Simulation summary

crystal & symmetry & system & theory & lowest optical phonon at the zone centre (negative if imaginary) [cm⁻¹] \\
\hline
trigonal InGa2N2As & P3m1 & biaxially strained by +1.2% in the (10-10) plane & r2SCAN meta-GGA & 61.92 \\